Calculated properties

LiCe2O2S2 (space group C2/m); DFT-r2SCAN; n(S 3p) per atom summed over filled states: 4.7; mean energy of the filled sulfur 3p states measured from the Fermi level: -2.47 eV
FeIr4Zn2Ge (space group P4/mmm); DFT-r2SCAN; n(Ge 4s) per atom summed over filled states: 1.4; mean energy of the filled germanium 4s states measured from the Fermi level: -10.57 eV; n(Ge 4p) per atom summed over filled states: 3.0; mean energy of the filled germanium 4p states measured from the Fermi level: -5.61 eV
RbScAu2Sb2 (space group P-3m1); r²SCAN+rVV10; n(Rb 4p) per atom summed over filled states: 6.0; mean energy of the filled rubidium 4p states measured from the Fermi level: -12.30 eV; n(Sc 3d) per atom summed over filled states: 1.8; mean energy of the filled scandium 3d states measured from the Fermi level: -2.65 eV; n(Au 5d) per atom summed over filled states: 9.7; mean energy of the filled gold 5d states measured from the Fermi level: -5.22 eV
AgGa2O2(AsO4) (space group C2/c); DFT-r2SCAN; n(Ag 4d) per atom summed over filled states: 9.9; occupied Ag 4d band centre relative to the VBM: -1.19 eV; n(Ga 4s) per atom summed over filled states: 0.5; occupied Ga 4s band centre relative to the VBM: -6.54 eV; n(Ga 4p) per atom summed over filled states: 0.7; occupied Ga 4p band centre relative to the VBM: -4.42 eV
KInHfTe3 (space group P21/m, No. 11); r²SCAN+rVV10; n(Te 5s) per atom summed over filled states: 1.7; occupied Te 5s band centre relative to the VBM: -11.27 eV; n(Te 5p) per atom summed over filled states: 4.6; occupied Te 5p band centre relative to the VBM: -2.83 eV
BaAgAlSn2 (space group I-4m2); DFT-r2SCAN; n(Ba 5p) per atom summed over filled states: 6.0; mean energy of the filled barium 5p states measured from the Fermi level: -14.22 eV; n(Ag 4d) per atom summed over filled states: 9.8; mean energy of the filled silver 4d states measured from the Fermi level: -5.21 eV; n(Al 3p) per atom summed over filled states: 2.2; mean energy of the filled aluminum 3p states measured from the Fermi level: -3.96 eV
MnCu6Au12 (space group R-3, No. 148); DFT-r2SCAN; n(Mn 3d) per atom summed over filled states: 5.4; mean energy of the filled manganese 3d states measured from the Fermi level: -3.59 eV; n(Cu 3d) per atom summed over filled states: 9.8; mean energy of the filled copper 3d states measured from the Fermi level: -2.40 eV; n(Au 5d) per atom summed over filled states: 9.7; mean energy of the filled gold 5d states measured from the Fermi level: -4.73 eV
ScFe2RuC (space group P4/mmm, No. 123); DFT-r2SCAN; n(C 2p) per atom summed over filled states: 3.5; mean energy of the filled carbon 2p states measured from the Fermi level: -5.30 eV
ScHfCoRu (space group F-43m); DFT-r2SCAN; n(Sc 3d) per atom summed over filled states: 1.9; mean energy of the filled scandium 3d states measured from the Fermi level: -2.21 eV; n(Hf 5d) per atom summed over filled states: 3.0; mean energy of the filled hafnium 5d states measured from the Fermi level: -2.45 eV; n(Co 3d) per atom summed over filled states: 7.9; mean energy of the filled cobalt 3d states measured from the Fermi level: -1.93 eV
Sr3MgIrO6 (space group R-3c, No. 167); DFT-r2SCAN; n(Ir 5d) per atom summed over filled states: 6.7; occupied Ir 5d band centre relative to the VBM: -3.71 eV; n(O 2p) per atom summed over filled states: 5.2; occupied O 2p band centre relative to the VBM: -3.61 eV
Nb4NiBi2 (space group I4/mcm, No. 140); DFT-r2SCAN; n(Bi 6p) per atom summed over filled states: 3.4; mean energy of the filled bismuth 6p states measured from the Fermi level: -3.32 eV
Na3BeAlSi2O8 (space group P21212); DFT-r2SCAN; n(Al 3p) per atom summed over filled states: 0.7; occupied Al 3p band centre relative to the VBM: -3.78 eV; n(Si 3p) per atom summed over filled states: 0.9; occupied Si 3p band centre relative to the VBM: -3.92 eV; n(O 2p) per atom summed over filled states: 5.2; occupied O 2p band centre relative to the VBM: -2.34 eV